DFT results

compound; space group; system; theory; workfunction [eV]
La13Ir3O24 (lanthanum iridium oxide); R-3; (3-2-12) surface plane; r²SCAN; 3.7